## yttrium vanadate (Cmcm), silicon on the vanadium site (Si_V)
r²SCAN with HSE06 band edges results
remark: further charges may be stable
emission FWHM at 300 K for electron capture in charge state 0: 0.59 eV

## lanthanum monosilicate (C2/c), missing oxygen atom (v_O), Wyckoff site 8f, x = 0.02, y = 0.09, z = 0.89
HSE06 results
remark: further charges may be stable
(−1/−2) defect level above the top of the valence band: 6.17 eV
(−1/−2) defect level below the bottom of the conduction band: 0.11 eV